Task: estimate the G0W0@ωB97X-D3(BJ)//ωB97X-D3(BJ) result for gaseous InEtCl2 (name: dichloro(ethyl)indium) (remark: not checked against measurements).
Answer: BE of occupied level 8 (levels counted from the highest, degeneracies grouped) 15.5 eV, BE of occupied level 9 (levels counted from the highest, degeneracies grouped) 16.0 eV, BE of occupied level 10 (levels counted from the highest, degeneracies grouped) 20.8 eV, BE of occupied level 11 (levels counted from the highest, degeneracies grouped) 23.6 eV, BE of occupied level 12 (levels counted from the highest, degeneracies grouped) 24.4 eV and BE of occupied level 13 (levels counted from the highest, degeneracies grouped) 25.6 eV

Q: What does G0W0@ωB97X-D3(BJ)//ωB97X-D3(BJ) give for gaseous TeMe(CF3) (name: methyl(trifluoromethyl)tellurium) (remark: not checked against measurements)?
A: The BE of occupied level 8 (levels counted from the highest, degeneracies grouped) is 17.8 eV, the BE of occupied level 9 (levels counted from the highest, degeneracies grouped) is 20.0 eV, the BE of occupied level 10 (levels counted from the highest, degeneracies grouped) is 20.5 eV, the BE of occupied level 11 (levels counted from the highest, degeneracies grouped) is 23.2 eV, the BE of occupied level 12 (levels counted from the highest, degeneracies grouped) is 23.8 eV and the BE of occupied level 13 (levels counted from the highest, degeneracies grouped) is 38.0 eV.